DFT-PBEsol gives Rb₃CsAg₂Bi₂ (No. 6) a mean Cs-site bond distance (CN = 14) of 4.035 angstrom.